Computed values

DFT-LDA run on P21/c-phase Hf₀.₅Zr₀.₅O₂ doped with yttrium (6.25% of cations), with oxygen vacancies on 1.56% of oxygen sites for charge compensation and on another 1.56% without compensation, stress-free, one quasi-random Hf15Zr15Y2O62 cell (remark: not checked against measurements; only r2SCAN+rVV10 found the lowest electronic state) finished: mean static relative permittivity at constant strain = 19.2, ⟨ε∞⟩ = 5.46, smallest principal component of the clamped static dielectric tensor = 17.4, intermediate principal clamped static permittivity ε^S = 19.5, largest principal static relative permittivity ε^S = 20.6